First-principles data

Ir4Al in I4/m, (001) face, slab thickness = 9.6 Å by DFT-r2SCAN -> DOS within ~0.2 eV of E_F 0.845 states/eV per atom
Pd2Ni2Zn3 in R-3m, (10-11) face, slab thickness = 10.5 Å by DFT-PBEsol -> surface energy σ 1.71 J m-2
MgScPtCu in F-43m, Ni_Pt center, 1 in every 8 substituted by GAM -> ΔE_sub 1.26 eV
Ta2MoWSi2C6 in Cm by BEEF-vdW -> average volume per atom 12.5 Å³/atom
PtSbS in P2_13, Se_S center, 1 in every 8 substituted by DFT-r2SCAN -> unit cell dimension a 6.263 Å, doped-site bond distance d_avg, averaged over the 4 nearest neighbours 2.624 Å, change in cell volume per atom 0.976 %
CdHgZn3Se5 in Imm2 by DFT-r2SCAN -> computed E_g (direct) 0.996 eV
Sr2ScPd7P3 in I-4m2, K_Sr center, 1 in every 4 substituted by DFT-PBEsol -> ΔE_sub 2.28 eV
Sr3Au4Al2 in C2/m, Pt_Au center (3-fold site), 1 in every 12 substituted by AM05 (remark: doubtful: it includes the strain energy of another functional's geometry) -> ΔE_sub -0.49 eV
Sc4ZnN3 in P63/mmc, Y substituting for Sc (6-fold site), 12.5% Y by OFR2 -> DOS within ~0.4 eV of E_F 0.399 states/eV per atom
Sc2AsSe in P63/mmc by PET-OMAD-S (machine-learned potential) -> isotropic shear modulus μ (Hill approximation) 50.84 GPa, E_Hill 127.0 GPa, second-order elastic constant C11 132.5 GPa, second-order elastic constant C12 51.93 GPa, second-order elastic constant C13 60.05 GPa, second-order elastic constant C33 153.9 GPa
CaAgGe2 in P2_1/m, (010) face, slab thickness = 6.4 Å by DFT-r2SCAN -> computed band gap E_g 0.00 eV
potassium monophosphide (KP) in P2_12_12_1, Si_P center (6-fold site), 1 in every 16 substituted by DFT-r2SCAN -> net magnetic moment of the simulation cell (spin only) 1 Bohr magnetons, max. atomic spin moment m_s 0.198 Bohr magnetons
WSSe in Pnnm by r²SCAN+D3(BJ) -> strong optical absorption onset E_onset at 10 μm⁻¹ 1.976 eV, reflectance at 589 nm 37.90 %, real refractive index (589 nm) 4.115, absorption index k at 589 nm 0.585, real refractive index (193 nm) 2.081, absorption index k at 193 nm 2.554
Ti6Al2C, thin (111)-oriented layer, ~14 Å thick, indexed on the ordered crystal's axes, outermost Al replaced by Cd by DFT-r2SCAN (remark: doubtful) -> WF 4.26 eV
HfTi3C2N2 in R3m, (11-20) face, slab thickness = 4.6 Å by HSE12 -> DOS within ~0.2 eV of E_F 0.190 states/eV per atom
As4S3Te3, Bi_Te center (6-fold site) in a sheet, 1 in every 6 substituted by DFT-PBEsol (remark: doubtful) -> WF 5.34 eV
CdSn4Se5 in I4/m by DFT-PBEsol -> isotropic shear modulus μ (Hill approximation) 25.42 GPa, E_Hill 66.12 GPa, second-order elastic constant C11 113.1 GPa, second-order elastic constant C12 40.05 GPa, second-order elastic constant C13 14.79 GPa, second-order elastic constant C33 131.4 GPa
ramsdellite TiO2 in Pnma, P substituting for Ti, 1 in 8 by r²SCAN+D3(BJ) -> net magnetic moment of the simulation cell (spin only) 1 Bohr magnetons, max. atomic spin moment m_s 0.505 Bohr magnetons
Y3NiTe in P2_1/m by DFT-r2SCAN -> average distance from Ni to its 2 nearest neighbors 2.509 Å
FePt4Ni4 in I4/mmm by EAM (force field) -> softest optical mode frequency at q = 0 (negative if unstable) 88.98 cm-1
CdZn4O5 in Imm2, S_O center (next to 2 Cd and 2 Zn), 1 in every 15 substituted by DFT-HSE06 -> computed largest eigenvalue gap in the neighborhood of the Fermi level 1.809 eV, computed energy of the lowest unoccupied state relative to the highest occupied state 1.809 eV
Ag6TeO8 in R-3 by DFT-HSE06 -> DOS within ~0.4 eV of E_F 0.301 states/eV per atom
Pt6Ga8Si in R-3, neutral Pt vacancy, 30-atom cell, from the pure elements by DFT-HSE06 (remark: doubtful: it includes the strain energy of another functional's geometry) -> ΔE_f 2.30 eV
Zr3CAs in Cmcm, Si_As center, 1 in every 6 substituted by PET-OMat-S (machine-learned potential) -> ΔE_sub 0.78 eV
CoCuAl4 in P3m1, V_Co× center, 24-atom supercell by PBEsol+DMFT -> maximum PM-phase persistent d-shell moment 0.288 Bohr magnetons, max. d-shell μ_inst 1.348 Bohr magnetons
H8CdCuO4Cl4 in P-1 by DFT-r2SCAN -> max. atomic spin moment m_s 0.668 Bohr magnetons
RbCuTe3 in C2/c, (001) surface, 15.4 Å film by vdW-DF3-opt2 -> WF 4.90 eV
Ta3MoGa2C2 in P3m1 by AM05 -> computed band gap E_g 0.00 eV
Ba2AuO2Br in R-3m, (11-20) surface, 6.4 Å film by SCAN+rVV10 -> computed E_g (direct) 2.163 eV
La2RhPdGe4 in Amm2 by MACE-MPA-0 (machine-learned potential) -> average volume per atom 21.3 Å³/atom
beta-MgMoO4 in C2/m, Zn substituting for Mg (site 2 of 2), 1 in 4 by DFT-r2SCAN -> strong optical absorption onset E_onset at 10 μm⁻¹ 4.309 eV, reflectance at 589 nm 12.99 %, real refractive index (589 nm) 2.127, absorption index k at 589 nm 0.000, real refractive index (193 nm) 2.091
TaNb2WS8 in Pmm2, O_S center (next to 1 Nb and 2 Ta), 1 in every 16 substituted by r²SCAN+D3(BJ) -> unit cell dimension a 3.267 Å, unit-cell edge length b 12.27 Å, c-axis lattice parameter 5.666 Å, doped-site bond distance d_avg, averaged over the 3 nearest neighbours 2.064 Å, change in cell volume per atom -1.245 %